Simulation summary

amorphous InGaO_x (In/Ga = 1/2), 24 In atoms, defect-free, quenched sample 1
functional: r²SCAN
remark: not checked against measurements; a learned potential made the glass
mean initial-state In 1s binding-energy shift (of the 10 bonded to 5 O, relative to the mean of all): 0.03 eV
mean initial-state In 1s binding-energy shift (of the 11 bonded to 6 O, relative to the mean of all): -0.09 eV

a-InGaZnO (In:Ga:Zn = 2:2:1), 28 In atoms, defect-free, quenched sample 8
functional: r²SCAN
remark: not checked against measurements; a learned potential made the glass
mean initial-state In 1s binding-energy shift (of the 10 bonded to 5 O, relative to the mean of all): 0.09 eV
mean initial-state In 1s binding-energy shift (of the 17 bonded to 6 O, relative to the mean of all): -0.08 eV